Calculated properties

spinel trisilicon tetranitride; PBE+D4 (remark: doubtful: it includes the strain energy of another functional's geometry); total energy with respect to the P31c structure 83.67 meV/atom